compound  space group  system  lab value  functional  result
BaFe2HfO6  R3  -  -  PBE+U  largest atomic spin magnetic moment 4.010 Bohr magnetons
WMo3  Immm  -  -  EAM (force field)  atomic volume 15.8 A^3/atom
Fe4CoNi3  I4/mmm  +1.5% uniaxial strain along [001]  -  SevenNet-0 (machine-learned potential)  E_strained − E_unstrained 0.752 meV per atom; uniaxial tensile stress (negative in compression) 1.466 GPa
sodium metaantimonate  R3c  -  NaSbO3 (ilmenite, R-3): band gap = 3.6 eV  DFT-LDA  calculated E_g 1.55 eV